{"compound": "rutile tin(IV) oxide", "space_group": "P42/mnm, tetragonal", "system": "Cd substituting for Sn", "method": "r2SCAN with HSE06 band edges", "remark": "the host's gap may be too narrow", "trap level Et − Ev (−/2−) [eV]": 1.79, "trap depth Ec − Et (−/2−) [eV]": 1.06}
{"compound": "the reaction CHNC(CH3)NC* → CH3C(N)NC* + CH* on Al/Ru-terminated RuAl(110)", "method": "optB88-vdW//rev-vdW-DF2", "remark": "not checked against measurements", "ΔEr (each adsorbed species calculated separately) [eV]": -0.24}